According to DFT (LDA), YScPt2 (#123) has a density of states within about 0.4 eV of the Fermi energy of 0.606 states/eV per atom.